Calculated properties

Crystal; Space group; System; Theory; Remark; Result
Pb2FeBiO6; Fm-3m; -; PBEsol+DMFT; -; "largest lasting moment of a d shell in the paramagnet 4.516 μB; largest instantaneous moment of a d shell 4.570 μB"
Ni2Mo3O8; P6_3mc; uniaxial strain ∥ [0001]: +2%, transverse dimensions constant; PBEsol+DMFT; doubtful: a label or description may not fit the structure that was computed; "largest lasting moment of a d shell in the paramagnet 1.878 μB; largest instantaneous moment of a d shell 1.926 μB"
MnPtNi2; P4/mmm; on the lattice of MnPtPd2; PBEsol+DMFT; -; "largest lasting moment of a d shell in the paramagnet 3.961 μB; largest instantaneous moment of a d shell 4.058 μB"
Ti3VO8; Immm; (100) biaxial strain, ε = -1.5%; PBEsol+DMFT; -; "largest lasting moment of a d shell in the paramagnet 0.984 μB; largest instantaneous moment of a d shell 1.544 μB"
Ti6In2N; P-3m1; -; PBEsol+DMFT; -; "largest lasting moment of a d shell in the paramagnet 0.309 μB; largest instantaneous moment of a d shell 1.657 μB; mass enhancement of the quasiparticles 1.381"
epsilon-FeSi; P213; -; PBEsol+DMFT; -; "largest lasting moment of a d shell in the paramagnet 0.287 μB; largest instantaneous moment of a d shell 1.623 μB"
HfCoGe; Pnma; -; PBEsol+DMFT; -; "largest lasting moment of a d shell in the paramagnet 0.208 μB; largest instantaneous moment of a d shell 1.421 μB; mass enhancement of the quasiparticles 1.289"
TlCdCrBr6; P312; -; PBEsol+DMFT; -; "largest lasting moment of a d shell in the paramagnet 3.149 μB; largest instantaneous moment of a d shell 3.324 μB"
CrPt12Zn3; P4/mmm; (001) biaxial strain, ε = -1.5%; PBEsol+DMFT; -; "largest lasting moment of a d shell in the paramagnet 3.326 μB; largest instantaneous moment of a d shell 3.625 μB"
ordered Ta1.5Nb0.5O3; P-1; -; PBEsol+DMFT; -; "largest lasting moment of a d shell in the paramagnet 0.000 μB; largest instantaneous moment of a d shell 1.553 μB"
Co6BGa2; P-62m; -; PBEsol+DMFT; -; "largest lasting moment of a d shell in the paramagnet 0.627 μB; largest instantaneous moment of a d shell 1.516 μB; mass enhancement of the quasiparticles 1.976"
TiSTe; R-3m; -; PBEsol+DMFT; -; "largest lasting moment of a d shell in the paramagnet 0.104 μB; largest instantaneous moment of a d shell 1.512 μB; mass enhancement of the quasiparticles 1.157"